## RaAcS2 in R-3m
PBEsol results
calculated energy gap: 0.0 eV

## TiNF in Pmmn
DD-RSH-CAM results
calculated energy gap: 2.4 eV

## Hf23O64PaScSi7 in P1
HSE06 results
calculated energy gap: 4.9 eV

## As4Si2Sr3 in C2/c
HSE06 results
calculated energy gap: 1.5 eV

## InLaNSb in P3m1
HSE06 results
calculated energy gap: 0.5 eV

## GaO3Ta in Pm-3m
HSE06 results
calculated energy gap: 1.6 eV

## GeHfO5Rb2 in Cmcm
r2SCAN results
calculated energy gap: 4.6 eV

## HgNa2O4Si in Pc
HSEsol results
calculated energy gap: 3.1 eV

## Heusler Ru2HfSn in Fm-3m
HSE06 results
calculated energy gap: 0.4 eV

## SrCa2GeI2 in C2
r2SCAN+rVV10 results
calculated energy gap: 0.8 eV

## Al3La5O18Ti3 in P-1
HSE06 results
calculated energy gap: 4.4 eV

## Li4MgO3 in Ibca
HSE06 results
calculated energy gap: 6.0 eV

## Nd2O12Te3 in P-3m1
HSE06 results
remark: 4f levels left out
calculated energy gap: 4.1 eV

## CaSn(SO4)3 in R3c
r2SCANh results
calculated energy gap: 4.6 eV

## antimony(III) sulfide (Sb2S3) in P-3m1
HSE06+D3 results
calculated energy gap: 0.7 eV
lab value: Sb2S3 (Pnma): band gap 1.7 eV (0 K)

## Cs2SiI6 in Fm-3m
HSE06 with spin-orbit coupling results
calculated energy gap: 0.9 eV